Simulation summary

We ran PBE+D3(BJ) on Hf4ZrSe10 (P-3m1, trigonal) and found that its a is 3.722 Å, its c lattice constant is 30.34 Å, its mass density is 7.275 g/cm³, its average nearest-neighbour interatomic distance is 2.671 Å, its shortest Hf–neighbor distance in the first coordination shell is 2.667 Å and its distance from hafnium to the furthest atom in its first coordination sphere is 2.668 Å.
When VMn7C2 (P4/mmm, tetragonal) is calculated with DFT (r2SCAN) (remark: doubtful), the DOS at EF is 0.826 states/eV per atom, the spin polarisation near the Fermi level is 17.77 % and the largest atomic spin magnetic moment is 3.296 μ_B.
We ran DFT-PBEsol on La2Au2GeSn (P3m1, trigonal) (remark: doubtful: it includes the strain energy of another functional's geometry) and found that its E_f is -0.84 eV/atom.
We ran DFT-PBEsol on In3GaO6 (R3) and found that its average volume per atom is 11.9 Å^3/atom.
We ran DFT-PBE on KAlTi2O6 (P4/mmm, tetragonal) (remark: doubtful) and found that its mh* (harmonic average over directions) is 1.681 m₀.
We ran DFT-PBE on rhombohedral BiAlO3 (R3c, rhombohedral) (remark: doubtful: it includes the strain energy of another functional's geometry) and found that its E_f is -1.92 eV/atom.
When HgZn3Se2Te2 (P3m1, trigonal) (+3% biaxial strain in the (0001) plane, other dimensions held) is calculated with PBEsol+D3(BJ), the theoretical band gap is 0.00 eV.
When ScAlO3 (P4/mbm) is calculated with PW91, the E_f is -3.14 eV/atom.
We ran DFT (LDA) on H2SO4 (P2_12_12_1, orthorhombic) (remark: doubtful) and found that its mh* (harmonic average over directions) is 4.867 m₀.
We ran DFT-PBE on ZrMoN2 (P-3m1, trigonal) (-4.5% biaxial strain in the (0001) plane) and found that its density of states N(E) averaged over approximately EF ± 0.2 eV is 0.270 states/eV per atom, its total energy per atom referenced to zero strain is 84.73 meV/atom and its mean in-plane stress (negative in compression) is -29.29 GPa.
We ran DFT-PBEsol on Sc5AlN6 (P2/m, monoclinic) (-3% uniaxial strain along [001]) and found that its a is 5.446 Å, its lattice parameter b is 3.138 Å, its c lattice constant is 7.409 Å, its mass density is 4.403 g/cm³, its average nearest-neighbour interatomic distance is 2.171 Å and its shortest N–neighbor distance in the first coordination shell is 2.127 Å.
When Ru2CoNiSi8 (R-3m, rhombohedral) is calculated with AM05, the density of states N(E) averaged over approximately EF ± 0.4 eV is 0.387 states/eV per atom.
We ran DFT-PBEsol on K2TaNbO6 (Fm-3m, cubic) and found that its mass density is 5.872 g/cm³, its average nearest-neighbour interatomic distance is 2.158 Å, its a is 7.973 Å and its average distance from the K site to its 3 nearest neighbors is 2.819 Å.
When HfZr3C4 (Pm-3m, cubic) (-1.2% biaxial strain in the (110) plane) is calculated with DFT-PBEsol, the density of states N(E) averaged over approximately EF ± 0.2 eV is 0.145 states/eV per atom, the total energy per atom referenced to zero strain is 6.100 meV/atom and the mean in-plane stress (negative in compression) is -6.597 GPa.
When In8SeSTe6 (Cmm2, orthorhombic) is calculated with DFT (LDA) (remark: doubtful: it includes the strain energy of another functional's geometry), the E_f is -0.28 eV/atom.
When 2H-SnS2 (P-3m1) (+3% biaxial strain in the (0001) plane, other dimensions held) is calculated with PBEsol+D3, the total energy per atom referenced to zero strain is 18.54 meV/atom and the mean in-plane stress (negative in compression) is 4.505 GPa.
When Ti4Co7Ge6 (Im-3m) is calculated with DFT-PBE (remark: doubtful: it includes the strain energy of another functional's geometry), the E_f is -0.50 eV/atom.
We ran rVV10 on Zn4As2Se (P-6m2, hexagonal) and found that its density of states N(E) averaged over approximately EF ± 0.2 eV is 0.081 states/eV per atom.
When HfGe2SiO8 (Cmmm, orthorhombic) (+3.6% uniaxial strain along [010]) is calculated with DFT-PBEsol (remark: doubtful), the mh* (harmonic average over directions) is 1.849 m₀ and the total energy per atom referenced to zero strain is 16.35 meV/atom.
When Fe2CoNiB2 (Fmm2) is calculated with DFT (r2SCAN), the density of states N(E) averaged over approximately EF ± 0.2 eV is 0.584 states/eV per atom, the spin polarisation near the Fermi level is -47.71 % and the largest atomic spin magnetic moment is 2.247 μ_B.
We ran DFT-PBEsol on SnGeO4 (P321, trigonal) (at 2 GPa) and found that its mh* (harmonic average over directions) is 1.150 m₀.
When Co3Pd (C2/m, monoclinic) is calculated with optB88-vdW, the theoretical band gap is 0.00 eV.
We ran DFT-PBEsol on Rb4Au7Sn2 (R-3m, rhombohedral) (+1.5% uniaxial strain along [0001], other dimensions held) and found that its density of states N(E) averaged over approximately EF ± 0.4 eV is 0.252 states/eV per atom, its total energy per atom referenced to zero strain is 1.338 meV/atom and its tension-positive uniaxial stress is 0.971 GPa.
When stannite Cu2HgGeS4 (I-42m, tetragonal) (+0.75% biaxial strain in the (001) plane) is calculated with SevenNet-0+D3(BJ) (machine-learned potential) (remark: without LO-TO splitting), the highest phonon wavenumber at q = 0 (without LO–TO splitting) is 352 1/cm.
When ScTi3N4 (Pm-3m, cubic) is calculated with DFT (r2SCAN), the theoretical band gap is 0.00 eV.
We ran B3PW91 on SnGeSi6 (R3m) (+1.2% biaxial strain in the (0001) plane) and found that its theoretical minimum vertical band gap is 1.118 eV.
We ran DFT-PBE on AlNi (R-3m, rhombohedral) (+4.5% biaxial strain in the (0001) plane) and found that its density of states N(E) averaged over approximately EF ± 0.2 eV is 0.402 states/eV per atom, its mean Fermi velocity ⟨vF⟩ is 6.486 10⁵ m/s, its total energy per atom referenced to zero strain is 36.17 meV/atom and its mean in-plane stress (negative in compression) is 9.505 GPa.
We ran DFT-PBEsol on Au2Mn2AsSb (P4mm, tetragonal) and found that its total magnetic moment per atom is 0.05 μ_B/atom.
We ran DFT-PBEsol on Eu2GaAl3 (R-3m, rhombohedral) and found that its a is 5.575 Å, its c lattice constant is 13.79 Å, its mass density is 6.103 g/cm³, its average nearest-neighbour interatomic distance is 2.950 Å, its shortest Eu–neighbor distance in the first coordination shell is 3.267 Å and its distance from europium to the furthest atom in its first coordination sphere is 3.469 Å.
When Li3Fe4NbO8 (C2/m) is calculated with PBE+U, the a is 10.40 Å, the lattice parameter b is 6.231 Å, the c lattice constant is 6.244 Å and the lattice angle β of the conventional cell is 126.1 degrees.
We ran Stillinger-Weber (force field) on a 2D form of W2Mo2S5Se3 (+3.6% uniaxial strain in its plane, at right angles to a shortest lattice vector, other dimensions held) and found that its total energy per atom referenced to zero strain is 12.89 meV/atom and its uniaxial stress as force per unit width (positive for tension) is 3.784 N/m.
When Cd2SeTe (P-4m2, tetragonal) is calculated with WC, the average volume per atom is 30.9 Å^3/atom.